DFT results

crystal & symmetry & functional & calculated band gap [eV] \\
\hline
PtSiTi & F$\bar{4}$3m, no. 216 & PBE0 & 2.44 \\